## tetragonal La4PdNi in P4/mcc, neutral lanthanum interstitial (La_i), 24-atom host supercell
GGA-PBEsol results
near-Fermi-level density of states (DOS, window half-width ≈ 0.4 eV): 1.136 states/eV per atom

## D019 Ti3Sn in P63/mmc, Pb substituting for Sn, 1 in 6
GGA-PBEsol results
near-Fermi-level density of states (DOS, window half-width ≈ 0.4 eV): 1.214 states/eV per atom

## trigonal InGaPSb in P3m1, tin at the indium position (SnIn), 25% Sn substitution
r²SCAN results
near-Fermi-level density of states (DOS, window half-width ≈ 0.4 eV): 0.249 states/eV per atom

## YSc2S3 in P-3m1, neutral H interstitial, 24-atom cell
DFT-LDA results
near-Fermi-level density of states (DOS, window half-width ≈ 0.4 eV): 0.480 states/eV per atom

## LaAu7Zn5 in C2
GGA-PBEsol results
near-Fermi-level density of states (DOS, window half-width ≈ 0.4 eV): 0.350 states/eV per atom

## tetragonal BaAuZn2Ge in I4mm
HSE results
near-Fermi-level density of states (DOS, window half-width ≈ 0.4 eV): 0.322 states/eV per atom

## CaIn2SnTe4 in P2/m, neutral Ca interstitial, 32-atom cell
GGA-PBEsol results
near-Fermi-level density of states (DOS, window half-width ≈ 0.4 eV): 0.362 states/eV per atom

## BaSrRu2O6 in I-42m, Bi substituting for Ru, 1 in 6
optB88-vdW results
near-Fermi-level density of states (DOS, window half-width ≈ 0.4 eV): 0.539 states/eV per atom
spin polarization ratio near the Fermi energy: -7.04 %
total spin magnetic moment of the cell: 8.227 μB
maximum local spin moment: 1.205 μB

## orthorhombic Mg3Al13 in Amm2, neutral aluminum-on-magnesium antisite (AlMg) (next to 11 Al and 1 Mg), 32-atom host supercell
HSE results
remark: doubtful: the k-mesh, or the interpolation on it, may be too coarse
near-Fermi-level density of states (DOS, window half-width ≈ 0.4 eV): 0.300 states/eV per atom

## trigonal Sc3Si5 in P31m, neutral silicon-on-scandium antisite (SiSc), 24-atom host supercell
AM05 results
remark: doubtful: the average over energy may be far from the value at the Fermi level itself, and can even change the other way
near-Fermi-level density of states (DOS, window half-width ≈ 0.4 eV): 0.361 states/eV per atom

## OsO2Cl2, I substituting for Cl in a sheet, 1 in 8
r²SCAN results
remark: doubtful: the cells may be in different spin or electronic states, so their differences needn't come from the stated change
near-Fermi-level density of states (DOS, window half-width ≈ 0.4 eV): 0.545 states/eV per atom
total spin magnetic moment of the cell: 3.575 μB

## Ca2PtAu in Amm2
r2SCAN+SOC results
near-Fermi-level density of states (DOS, window half-width ≈ 0.4 eV): 0.382 states/eV per atom

## NiCu5Al6 in Cmmm, neutral Cu vacancy (site 2 of 3), 36-atom cell
AM05 results
near-Fermi-level density of states (DOS, window half-width ≈ 0.4 eV): 0.231 states/eV per atom

## tetragonal TaPt14Cu in P4/mmm
WC results
near-Fermi-level density of states (DOS, window half-width ≈ 0.4 eV): 1.086 states/eV per atom

## CaNbSi2O7 in C2, neutral Si vacancy, 33-atom cell
GGA-PBEsol results
near-Fermi-level density of states (DOS, window half-width ≈ 0.4 eV): 0.346 states/eV per atom

## NbTi2SnS8 in C2
DFT-LDA results
near-Fermi-level density of states (DOS, window half-width ≈ 0.4 eV): 0.335 states/eV per atom

## cubic Ni3Bi2Se2 in I213, sulfur at the selenium position (SSe), 1 out of 8
optB88-vdW results
near-Fermi-level density of states (DOS, window half-width ≈ 0.4 eV): 0.344 states/eV per atom

## hexagonal Hf3RhCoCuAl3 in P-6, neutral copper-on-hafnium antisite (CuHf), 27-atom host supercell
HSE results
near-Fermi-level density of states (DOS, window half-width ≈ 0.4 eV): 0.349 states/eV per atom

## hexagonal BaSi2 (barium silicide) in P6/mmm, gold at the silicon position (AuSi), 1 out of 24
HSE results
remark: doubtful: the cells may differ in a second way, such as a distortion that only some of them made, so their differences needn't come from the stated change
near-Fermi-level density of states (DOS, window half-width ≈ 0.4 eV): 0.365 states/eV per atom

## Heusler DyAu2In, lutetium at the dysprosium position (LuDy), 1 out of 8
GGA-PBEsol results
remark: doubtful: the run may have ended in a false, metastable or unconverged electronic or spin state
near-Fermi-level density of states (DOS, window half-width ≈ 0.4 eV): 1.490 states/eV per atom
spin polarization ratio near the Fermi energy: -73.57 %
total spin magnetic moment of the cell: 33.38 μB

## cubic Ca3GaN in Pm-3m, oxygen at the nitrogen position (ON), 1 out of 7
DFT-LDA results
remark: doubtful: the average over energy may be far from the value at the Fermi level itself, and can even change the other way
near-Fermi-level density of states (DOS, window half-width ≈ 0.4 eV): 0.700 states/eV per atom

## tetragonal Ta2Se in P4/nmm
SCAN+rVV10 results
near-Fermi-level density of states (DOS, window half-width ≈ 0.4 eV): 0.555 states/eV per atom

## Ti3CuGa3 in C2/m
r2SCAN+SOC results
near-Fermi-level density of states (DOS, window half-width ≈ 0.4 eV): 0.662 states/eV per atom

## tetragonal K2AgCuF6 in I4/mmm
mTASK results
near-Fermi-level density of states (DOS, window half-width ≈ 0.4 eV): 0.319 states/eV per atom

## Ca2Au3InAl4 in P-4m2, neutral In-on-Ca antisite, 30-atom cell
GGA-PBEsol results
near-Fermi-level density of states (DOS, window half-width ≈ 0.4 eV): 0.414 states/eV per atom

## orthorhombic ordered W0.375Mo0.625 in Pmm2, chromium at the molybdenum position (CrMo) (site 4 of 5), 10% Cr substitution
r2SCAN+SOC results
near-Fermi-level density of states (DOS, window half-width ≈ 0.4 eV): 0.503 states/eV per atom

## Mg3ZnGa4 in P-1, neutral Zn-on-Ga antisite, 32-atom cell
GGA-PBEsol results
near-Fermi-level density of states (DOS, window half-width ≈ 0.4 eV): 0.366 states/eV per atom

## cubic MnCo2Ge in Fm-3m, gallium at the germanium position (GaGe), 1 out of 8
r²SCAN results
near-Fermi-level density of states (DOS, window half-width ≈ 0.4 eV): 0.420 states/eV per atom
spin polarization ratio near the Fermi energy: 50.14 %
total spin magnetic moment of the cell: 39.35 μB
maximum local spin moment: 3.217 μB

## Hf5NbRu6 in Immm, neutral Hf vacancy (site 2 of 3), 24-atom cell
r2SCAN-L results
near-Fermi-level density of states (DOS, window half-width ≈ 0.4 eV): 0.295 states/eV per atom

## tetragonal Mg2TiSn in P4/mmm, neutral titanium-on-magnesium antisite (TiMg), 32-atom host supercell
HSE results
near-Fermi-level density of states (DOS, window half-width ≈ 0.4 eV): 0.451 states/eV per atom

## ScHf3Al8 in P3m1, neutral Sc-on-Hf antisite (next to 12 Al, 3 Hf and 1 Sc), 36-atom cell
MS-PBEl results
near-Fermi-level density of states (DOS, window half-width ≈ 0.4 eV): 0.422 states/eV per atom

## monoclinic Ba3Zn2Pb4 in C2/m
r²SCAN results
near-Fermi-level density of states (DOS, window half-width ≈ 0.4 eV): 0.286 states/eV per atom